Simulation summary

clean monoclinic ZrO2(-111) surface, surface Zr atom (bonded to 5 O, and to I of the adsorbate; 0.8 Å below the adsorbate-free surface's top heavy atom) beside reacted TiI4 (split into I3Ti (on O and Zr) and I (on Zr)), areal coverage of 0.75 per square nanometer; HSE06 ΔSCF on r2SCAN+rVV10 geometries (remark: its lab check passed, but had no case like this; other products may be lower; less sure for a transition metal in a compound); Zr 3d5/2 BE shift from the substrate signal: -0.14 eV